Calculated properties

Crystal; Space group; Case; Theory; Remark; Cadmium-111 principal hyperfine constant smallest in magnitude [MHz]; Middle-magnitude eigenvalue of the ¹¹¹Cd hyperfine tensor A [MHz]; Cadmium-111 principal hyperfine constant largest in magnitude [MHz]
rutile SnO₂; P4₂/mnm; Cd dopant on a Sn site, charge +1, spin 3/2, about C1 symmetry, nucleus: Cd with 6 O at 2.11 to 2.31 Å, part of the defect, 2.3 Å from the atom with the most spin; HSE06; the isotropic part lacks core polarization; 214; 219; 280